1. Si(100)-(2×1), with one H on each dimer atom, band of the bend of SiH bonded to three Si (2 modes per cell) at the reacting site after the step Si-H* + HfCp(NMe2)3 → Si-Hf(C5H5)(NMe2)2* + HNMe2, 1.2 nm² cell: DFT (PBEsol) (remark: not checked against measurements; the product may have lower forms; rough, from few k-points) infrared intensity per cell, sum of the two in-plane polarizations 580 km/mol
2. a-SiO₂ with 4.1 surface OH sites per nm², band of the symmetric C-H stretch of CH3 bonded to N (3 modes per cell) at the reacting site before the step O-H* + O-Hf(NEtMe)3* → (O)2Hf(NEtMe)2* + HNEtMe (earlier: Hf(NEtMe)4 binds at O-H and loses NEtMe as HNEtMe), cell area 1.5 nm²: DFT (PBEsol) (remark: not checked against measurements; one small patch, and a learned potential made the glass; rough, from few k-points) infrared intensity per cell, sum of the two in-plane polarizations 210 km/mol